According to RPBE on rescaled r2SCAN geometries, a freestanding (11-20) thin film (t = 2.94 nm) of hexagonal tantalum mononitride (P-6m2) (20 atomic layers) has a max. site magnetic moment of 0.35 μB, a minimum local magnetic moment (negative if antiparallel to the largest) of 0.00 μB and a signed sum of atomic magnetic moments in the 40-atom cell of 0.86 μB. According to rev-vdW-DF2, an ordered monolayer of the thiol C18H38S (R-SH → RS* + H*, R = octadecyl, H* on a surface anion) on bare α-Al2O3(0001) (3.41 molecules per nm², 2 per cell) (remark: this kind of calculation missed its lab check; such changes were mostly too negative) has a work function shift relative to the uncoated surface, from the vacuum potential step in the absence of band bending of 0.98 eV. At the RPBE//rev-vdW-DF2 level, BH3* → BH2* + H* on Mo(110) precovered with 2.7 N(CH3)2/nm² (1.12 nm² cell) (remark: not checked against measurements) shows an energy change of the surface reaction, each species adsorbed on its own of -0.27 eV. According to rev-vdW-DF2//r2SCAN+rVV10, the etch step NF3(g) → F (on 1 Si) + NF2 (on 1 Ge) (NF3 breaking its N-F bond) on bare Si0.5Ge0.5(100) with buckled dimers (p(2×2)) (1.22 nm² cell) (remark: not checked against measurements; one random arrangement of the alloy) has a reaction barrier measured from the adsorbed initial state of 0.08 eV, an energy of the transition state with respect to the infinitely separated reactants of -0.10 eV, a ΔE‡_rev of 3.63 eV and a largest energy rise from any state to a later one on the reaction profile (overall barrier) of 0.08 eV.